crystal; symmetry; system; method; remark; conduction-band effective mass [m_0]
HfPtS2Se2; P2/m; -; rev-vdW-DF2; -; 0.42
H6LaO6Y; P-6, hexagonal; -2.4% biaxial strain in the (0001) plane; MS2; -; 0.57
Ba2ZrSnO6; P4/mmm; -; DFT (r2SCAN); -; 0.33
Ba2Sb2O5; P21/c; -; PBEsol+D3(BJ); -; 0.52
ordered W0.25Mo0.75S1.5Se0.5; Pm, monoclinic; -; r²SCAN+D3(BJ); doubtful; 0.70
calcite-type scandium borate; -; +3.6% shear strain between [0001] and [1-100]; DFT (PBEsol); -; 1.35
Al3N7Sc4; R3m, rhombohedral; -; DFT (r2SCAN); -; 0.40
BiSbSe3; -; two-dimensional crystal; r²SCAN+D4; -; 0.13
CdGeO7Si2; C2, monoclinic; -; DFT (PBEsol); -; 0.36
AlGa2O6Sc; Cm, monoclinic; at 3 GPa; GLLB-SC; -; 0.39
ordered Mg0.25Cd0.5Zn0.25S; P3m1, trigonal; -1% uniaxial strain along [1-100]; mBJ; -; 0.30
Al2InGaO6; P-3m1; -; vdW-DF-C09; -; 0.28
TaNbV2O10; Pm; +2% uniaxial strain along [010]; DFT (PBE); -; 2.58
MnSiN2; Pna21; -; DFT (PBEsol); -; 3.45
WMo3S8; Imm2; -; vdW-DF-cx; doubtful; 0.57
GeN4Pb2Zr; Cm, monoclinic; -2% biaxial strain in the (100) plane; DFT (PBEsol); -; 0.45